First-principles data

A-type lanthanum oxide, Cu(La), charge +1, spin 1/2, about C1 symmetry, nucleus: La with 7 O at 2.33 to 2.81 Å, 2.81 Å from the atom with the most spin by HSE06 (remark: a lower, rearranged state exists; the isotropic part lacks core polarization) → smallest-magnitude principal value of the ¹³⁹La hyperfine tensor -10.9 MHz, intermediate-magnitude principal value of the HFC tensor A(¹³⁹La) -12.3 MHz, largest-magnitude principal value of the ¹³⁹La hyperfine tensor -14.2 MHz
hexagonal Ru in P63/mmc, pair of chlorine atoms substituting for ruthenium in off-center positions, 96-site supercell, 2.81 Å apart on lattice sites 2.65 Å apart, no shared host neighbours, each Cl beside 4 Ru by RPBE on rescaled r²SCAN geometries (remark: the same calculation in r2SCAN missed its lab check on indium's pairs in Cu and Ag; may include binding to the vacancy beside Cl) → binding energy (positive for attraction) 1.067 eV
gaseous Cu(NMe2), name: (dimethylamido)copper by binary-encounter-Bethe (BEB) theory on G0W0 levels//ωB97X-D3(BJ) (remark: not checked against measurements) → Maxwellian EII rate coefficient at kT_e = 2 eV 7.8e-16 m³/s, Maxwellian EII rate coefficient at kT_e = 3 eV 4.3e-15 m³/s, Maxwellian EII rate coefficient at kT_e = 5 eV 2.2e-14 m³/s, Maxwellian EII rate coefficient at kT_e = 10 eV 9.8e-14 m³/s
4H-silicon carbide in P6₃mc, No. 186, P(C)–P(Si) complex, hk configuration, C(h) and Si(k) sites, total magnetic moment 0 μ_B for q = +2 and 1 μ_B for q = +1 by DD-r²SCAN (remark: one charge is never the lowest (negative U); the pair isn't bound at some charges; from an extrapolated curve; such values missed their lab check) → E_rel (q = +1, from the q = +2 geometry) 0.51 eV, dimensionless Huang–Rhys coupling constant S for the defect relaxing in charge state +1 from its charge +2 geometry 10
TaC in Fm-3m, dissolved Sc, rich limits set by the pure elements or spontaneous vacancies, ignoring other compounds by RPBE on r²SCAN geometries (remark: the same calculation in r2SCAN missed its lab check; this route is in doubt) → Ta-rich equilibrium activation enthalpy of diffusion via V_Ta, with its most stable site as the zero of energy 8.01 eV, C-rich equilibrium activation enthalpy of diffusion via V_Ta, with its most stable site as the zero of energy 7.59 eV
α-alumina, Hf(Al)–V(Al) complex, charge +2, spin 2, about C1 symmetry, nucleus: O with 4 Al at 1.89 to 2.04 Å, 5.11 Å from the atom with the most spin by HSE06 (remark: the ground state is unsure) → ¹⁷O isotropic hyperfine coupling constant -9.33 MHz, anisotropic ¹⁷O hyperfine coupling constant b (A∥ = a + 2b) -9.83 MHz, CQ(¹⁷O) -2.12 MHz, asymmetry of the EFG tensor 0.53, integrated spin magnetization in the atom's Voronoi volume 0.229 electrons, local s-channel spin population (PAW-sphere projection) 0.006 electrons
adsorbed titanium cluster of 2 atoms on single-layer MoS₂, most stable structure located, not reacted with the substrate by PBEsol (remark: the same calculation in r2SCAN+rVV10 missed its lab check; the intact adatom is only metastable; rests on an intact structure that is metastable against reacting with the surface) → cluster binding energy per atom vs. separated adatoms on the surface (positive = bound) 0.59 eV, ΔE for detaching one adatom to infinite separation on the surface 1.19 eV
NH2 adsorbed on fluorinated anatase TiO2(001), with 4.7 terminal F per nm², coverage 0.78 per nm², intact by ωB97M-V//r²SCAN+rVV10 (remark: not checked against measurements; the real surface's reconstruction is left out) → E_slab+ads − E_slab − E_ads,free -1.02 eV
amorphous In-Ga-Zn-O (In:Ga:Zn = 1:1:4), Zn atom (with a share of the trapped electrons; neighbours O at 1.93, 2.07 and 2.08 Å; nearest metal Zn at 2.59 Å; 1.62 Å from the defect) at an O vacancy (charge 0; the missing O was bonded to 4 Zn; nearest metals Zn at 1.6 Å, Zn at 1.7 Å, Zn at 1.8 Å, Zn at 1.8 Å and Ga at 3.5 Å) by HSE06 ΔSCF on r²SCAN geometries (remark: not checked against measurements; a learned potential made the glass) → ΔBE(Zn 2p) relative to the Zn mean in the defect-free film 0.54 eV
the gas-phase ligand exchange Sn(CH3)2Cl2 + Al(CH3)3 → Sn(CH3)3Cl + Al(CH3)2Cl by ωB97X-D3(BJ) → newly formed Sn–C bond distance in product 1 2.12 Å, Sn-C Mayer BO (bond formed, product 1) 1.05, Hirshfeld charge of Sn in the first product 0.54 e, new Al–Cl bond length in the second product 2.11 Å, MBO(Al–Cl) for the new bond in the second product 1.14, Hirshfeld atomic charge of Al in the second reaction product 0.58 e
bare In0.5Ga0.5As(110), O atom (in OH; bonded to H, and to Ga of the surface; accepting an H bond from O) of reacted H2O2 (split into OH (on As) and OH (on Ga)), coverage 0.69 per nm² by r²SCAN ΔSCF on r²SCAN+rVV10 geometries (remark: not checked against measurements; the alloy is an ordered stand-in; other products may be lower) → chemical shift ΔEb of the O 1s photoelectron line, referred to O attached to H and a second O in gas-phase H₂O₂ -5.23 eV, ΔEB^IS(O 1s) with respect to O bound to H and O in gaseous H₂O₂ -2.07 eV, final-state screening contribution to the O 1s XPS shift with respect to O bonded to H and O in gas-phase H₂O₂ -3.16 eV
periclase (magnesium oxide), Ni(Mg), total spin moment of 1 μB in the +1 charge state and 2 μB in the 0 charge state by HSE06 → generalised configuration coordinate offset ΔQ between the +1 and 0 charge states 1.55 amu^½ Å, maximum atomic displacement between charge states +1 and 0 0.17 Å
HZO (HfZrO₄) in Pc, No. 7, Y(Hf)–Hᵢ complex, polar orthorhombic phase, Hf and Zr in alternate (001) planes, charge +1, spin 1/2, about C1 symmetry, nucleus: O with 2 Zr at 2.06 to 2.36 Å, 1 Hf at 2.16 Å and 1 O at 2.34 Å, 2.34 Å from the atom with the most spin by r²SCAN on HSE06 geometries → CQ(¹⁷O) -5.22 MHz, integrated spin magnetization in the atom's Voronoi volume 0.342 electrons
GaAs(110) surface with each top-layer Ga capped by one OH and each top-layer As by one H, band of the torsion of OH bonded to Ga (one mode per cell) at the reacting site after the step O-H* + SiMe3(NMe2) → O-SiMe3* + HNMe2, slab model with a cell area of 1.4 nm² by PBEsol (remark: the product may have lower forms) → vibrational frequency in the harmonic approximation 525 1/cm
amorphous In-Ga-Zn-O (In:Ga:Zn = 1:3:6), O atom (neighbours Zn at 1.88 Å (which has 3 O), Ga at 1.94 Å (4 O), Zn at 2.04 Å (4 O), Zn at 2.22 Å (4 O); 2.75 Å from the defect) at an O vacancy (charge +2; the missing O was bonded to 4 Zn; nearest metals Zn at 2.1 Å, Zn at 2.6 Å, Zn at 2.8 Å, Zn at 2.9 Å and Ga at 3.5 Å) by r²SCAN with a full core hole (remark: such values missed their lab check; a learned potential made the glass) → O K-edge NEXAFS onset shift referenced to the same atom without the defect 0.02 eV, change in oxygen K-edge X-ray absorption centroid energy from that of the same atom without the defect -0.22 eV
a-GaZnO (Ga:Zn = 5:1), Ga atom (bonded to 4 O; 2.99 Å from the defect) at interstitial H (charge +1; as a hydroxyl; nearest metals Ga at 2.3 Å, Ga at 2.4 Å, Ga at 2.7 Å, Ga at 2.9 Å and Ga at 3.0 Å) by HSE06 on r²SCAN geometries (remark: such values missed their lab check; a learned potential made the glass) → NQCC C_Q for Ga-71 -11.9 MHz